At the DFT-LDA level, Nb6GaGe (niobium gallium germanide) (Pm-3) (remark: doubtful: it includes the strain energy of another functional's geometry) shows an energy of mixing ΔE_mix (reference states: Nb3Ge and Nb3Ga, both in space group Pm-3n) of -0.729 meV/atom.